Task: estimate the ωB97M-V/SMD//B3LYP-D4 with 12 explicit outer waters result for [Cu(C2H3O2)(H2O)5]⁺ in aqueous solution (octahedral, doublet, ligand bound by 1 carboxyl O; ligand, in any protonation state: acetate).
Answer: total intrinsic atomic orbital charge on the outer waters 0.24 e

Q: What does ωB97M-V/SMD//B3LYP-D4 with 12 explicit outer waters give for [In(NH3)2(H2O)4]³⁺ in aqueous solution (six-coordinate octahedral, total spin 0)?
A: The total intrinsic atomic orbital charge on the outer waters is 0.64 e.

Q: What does ωB97M-V/SMD//B3LYP-D4 with 12 explicit outer waters give for [Al(C4H5NO4)(H2O)3]⁺ in aqueous solution (octahedral, singlet, ligand bound by 1 amine N and 2 carboxyl O; ligand, in any protonation state: L-aspartate)?
A: The total intrinsic atomic orbital charge on the outer waters is 0.36 e.

Q: What does ωB97M-V/SMD//B3LYP-D4 with 12 explicit outer waters give for [Fe(C6H5O3)(H2O)4]²⁺ in aqueous solution (octahedral, sextet, ligand bound by 1 carbonyl O and 1 phenolic O; ligand, in any protonation state: maltolate)?
A: The total intrinsic atomic orbital charge on the outer waters is 0.57 e.

Q: What does ωB97M-V/SMD//B3LYP-D4 with 12 explicit outer waters give for aqueous [Hf(C2H3O2)(OH)3(H2O)3] (capped octahedral, singlet, ligand bound by 1 carboxyl O; ligand, in any protonation state: acetate)?
A: The total intrinsic atomic orbital charge on the outer waters is -0.11 e.

Task: estimate the ωB97M-V/SMD//B3LYP-D4 with 12 explicit outer waters result for [MoCl6]²⁻ dissolved in water (S = 1 state in an octahedral environment) (remark: a species may have a lower form).
Answer: total intrinsic atomic orbital charge on the outer waters -0.33 e

Task: estimate the ωB97M-V/SMD//B3LYP-D4 with 12 explicit outer waters result for [HfF(H2O)7]³⁺ in aqueous solution (dodecahedral, S = 0).
Answer: total intrinsic atomic orbital charge on the outer waters 0.95 e

Task: estimate the ωB97M-V/SMD//B3LYP-D4 with 12 explicit outer waters result for aqueous [CoF2(OH)(H2O)3]⁻ (octahedral, quartet).
Answer: total intrinsic atomic orbital charge on the outer waters -0.36 e

Q: What does ωB97M-V/SMD//B3LYP-D4 with 12 explicit outer waters give for [MoO3(C2H4NO2)(C2H5NO2)]- in aqueous media (octahedral, singlet, ligand bound by 1 amine N and 2 carboxyl O, protonated at amine N; ligand, in any protonation state: glycinate)?
A: The total intrinsic atomic orbital charge on the outer waters is -0.35 e.

Task: estimate the ωB97M-V/SMD//B3LYP-D4 with 12 explicit outer waters result for [Zn(H3SiO4)(H2O)5]⁺ in aqueous solution (octahedral, singlet, ligand bound by 1 O, protonated at O ×3; ligand, in any protonation state: silicate).
Answer: total intrinsic atomic orbital charge on the outer waters 0.26 e

Q: What does ωB97M-V/SMD//B3LYP-D4 with 12 explicit outer waters give for the [Sn(C2H6O7P2)(OH)2(H2O)2] species in an aqueous medium (octahedral, singlet, ligand bound by 2 phosphoryl O, protonated at alcohol O and phosphoryl O ×2; ligand, in any protonation state: 1-hydroxyethane-1,1-diphosphonate)?
A: The total intrinsic atomic orbital charge on the outer waters is 0.20 e.

Task: estimate the ωB97M-V/SMD//B3LYP-D4 with 12 explicit outer waters result for [Ti(C6H5O7)(OH)2(H2O)]- in aqueous media (octahedral, singlet, ligand bound by 1 alcohol O and 2 carboxyl O, protonated at carboxyl O; ligand, in any protonation state: citrate).
Answer: total intrinsic atomic orbital charge on the outer waters -0.17 e

Q: What does ωB97M-V/SMD//B3LYP-D4 with 12 explicit outer waters give for the [AuI(H2O)] species in an aqueous medium (singlet with a linear ligand arrangement)?
A: The total intrinsic atomic orbital charge on the outer waters is 0.14 e.

Task: estimate the ωB97M-V/SMD//B3LYP-D4 with 12 explicit outer waters result for aqueous [Fe(C2H6O7P2)(H2O)4] (octahedral, quintet, ligand bound by 2 phosphoryl O, protonated at alcohol O and phosphoryl O ×2; ligand, in any protonation state: 1-hydroxyethane-1,1-diphosphonate).
Answer: total intrinsic atomic orbital charge on the outer waters 0.13 e

Q: What does ωB97M-V/SMD//B3LYP-D4 with 12 explicit outer waters give for [Al(NO3)(H2O)5]²⁺ in aqueous solution (octahedral, singlet, ligand bound by 1 O; ligand, in any protonation state: nitrate)?
A: The total intrinsic atomic orbital charge on the outer waters is 0.83 e.

Q: What does ωB97M-V/SMD//B3LYP-D4 with 12 explicit outer waters give for aqueous [CeF(OH)(H2O)6]²⁺ (square antiprismatic, singlet)?
A: The total intrinsic atomic orbital charge on the outer waters is 0.63 e.